Calculated properties

HSE06 run on Zn2Au4YMg, (11-20) film, thickness of about 9 Å, with substitution of the outermost Au by Cd finished: work function φ = 4.02 eV